At the r²SCAN, at 300 K with vibrations level, Sr2SiO4 (Pnma) shows a volume at 300 K with vibrations by r2SCAN of 16.20 Å³ per atom. At the DFT (r2SCAN) level, Tc₂Mo₃Si₃ (#72) shows a volume of 13.8 Å³/atom. According to DFT (r2SCAN), AlCu₄Li₂Si (#123) has a contrast of the reflectance between polarisations at 633 nm of 1 points and a redness a* less yellowness b* of 14. At the DFT (r2SCAN) level, the (201) facet of Ti₄C₂N (#65) shows a work function of 3.83 eV. At the BEEF-vdW level, Ga2BiSb2 (Cmc21) shows a volume of 33.4 Å³/atom. At the DFT (r2SCAN) level, the (101) facet of SnZnBeGeAs₄ (#82) (remark: may be polar) shows a surface energy of 0.89 J/m2. At the DFT (r2SCAN) level, V₃Hf₂TlO₁₂ (#167) shows a shear modulus of 37 GPa and a Young's modulus of 100 GPa. At the DFT (r2SCAN) level, ScZr2N3 (P4/nmm) (spin-orbit: if heavy) shows a resistivity at 300 K of a square wire 8 nm wide in r2SCAN, with any correction for spin-orbit coupling of 23.9 μΩ cm. According to DFT (r2SCAN), Hf₃C₂O (#12) has a density of 12.94 g/cm³, an energy above competing phases of 46 meV/atom, a cohesive energy of 7.86 eV/atom and a states at Fermi level of 0.24 per eV per atom. At the DFT (r2SCAN) level, Sc₂O (#136) shows a largest atomic moment of 0.09 μB, a magnetisation of 0.00 T, a size of the spin polarisation at Fermi level of 0.00 % and a lead of parallel spins over the best other order of -7 meV per magnetic atom. According to r²SCAN+rVV10, Sn₄S₅ (#87) has a bulk modulus of 54 GPa. At the r²SCAN's bands fitted to HSE06's (without spin-orbit coupling) level, Zn₄SiO₆ (#122) (temperature: 300, bands: hse06, carriers: electrons, doping: 19) shows a band gap of the bands used, in HSE06 of 3.79 eV. According to DFT (r2SCAN), GaZnGeN₃ (#20) (temperature: 300, carriers: electrons, doping: 19) has a longitudinal modulus, as AMSET was given it of 334 GPa. According to DFT (r2SCAN), fluorite-type platinum dialuminide has a density of 8.06 g/cm³, an energy above competing phases of -31 meV/atom, a cohesive energy of 5.26 eV/atom and a states at Fermi level of 0.38 per eV per atom. Experiment gives it a density of 7.963 g/cm³ (X-ray). At the DFT (r2SCAN) level, Ba2Pt2PbGe (P21) shows a computed band gap of 0.00 eV. According to r²SCAN+DMFT at 600 K with a fixed double counting, paramagnetic, with an assumed rate for phonons, VPt3 (P63/mmc) (double counting: fixed, bands: r2scan, kelvin: 600) (remark: with mostly assumed scattering) has a resistivity at 600 K by DMFT of 55 μΩ cm and a Seebeck coefficient at 600 K by DMFT of -3 μV/K. According to r²SCAN+U, the (011) surface of Na2NiTiO4 (Pbcm) has a surface energy of 1.06 J/m2. At the r²SCAN's bands fitted to HSE06's (with spin-orbit coupling) level, Bi₃YTe₆ (#166) (temperature: 900, bands: hse06, carriers: holes, doping: 19) shows a band gap of the bands used, in HSE06 with spin-orbit coupling of 0.51 eV. According to DFT (r2SCAN), wurtzite BeS (P63mc) has a shear modulus of 69 GPa and a Young's modulus of 167 GPa. According to DFT (r2SCAN), Ga₆RhCo (#65) has a bulk modulus of 112 GPa. At the r²SCAN+U level, NiNa₅O₄ (#61) shows a density of 2.95 g/cm³ and an energy above competing phases of -11 meV/atom. At the r²SCAN+U level, MoNbO₄ (#113) shows a largest atomic moment of 1.70 μB, a magnetisation of 0.00 T and a lead of parallel spins over the best other order of -47 meV per magnetic atom. At the r²SCAN+rVV10 level, In₂TeSe₂ (#109) shows a lattice thermal conductivity along a at 300 K by the Boltzmann equation in r2SCAN of 1.23 W/(m K), a lattice thermal conductivity along b at 300 K by the Boltzmann equation in r2SCAN of 1.23 W/(m K), a lattice thermal conductivity along c at 300 K by the Boltzmann equation in r2SCAN of 1.20 W/(m K), a free path beyond which half of the heat is carried at 300 K by the Boltzmann equation in r2SCAN of 43.2 nm, a mean lattice thermal conductivity with one isotope of each element at 300 K by the Boltzmann equation in r2SCAN of 1.23 W/(m K) and a share of the heat-carrying phonons' scattering that is by four-phonon collisions at 300 K by the Boltzmann equation in r2SCAN of 23.7 %. According to Boltzmann equation in PET-MAD, on a structure that the potential relaxed and DFT didn't, Hf₃ScNi₃CsTe₈ (#156) (temperature: 300) has a share of the lattice thermal conductivity that is tunnelling between modes at 300 K by the Boltzmann equation in a learned potential of 9.46 %, a share of the heat-carrying phonons' scattering that is by four-phonon collisions at 300 K by the Boltzmann equation in a learned potential of 5.7 %, a free path beyond which half of the heat is carried at 300 K by the Boltzmann equation in a learned potential of 24.9 nm, a lattice thermal conductivity along a at 300 K by the Boltzmann equation in a learned potential of 1.18 W/(m K), a lattice thermal conductivity along b at 300 K by the Boltzmann equation in a learned potential of 1.18 W/(m K) and a lattice thermal conductivity along c at 300 K by the Boltzmann equation in a learned potential of 0.10 W/(m K).